Ag2HfZn3 (P4/mmm) by PBEsol → bulk modulus 116 GPa
AuMgPdTi (F-43m) by rVV10 → bulk modulus 120 GPa